Computed values

## ordered WS₀.₅Te₀.₅Se (space group Cm)
r²SCAN results
remark: doubtful: it includes the strain energy of another functional's geometry
excess enthalpy over a mechanical mixture of P3m1 W₂STe₃ and P3m1 W₂SSe₃: 7.188 meV/atom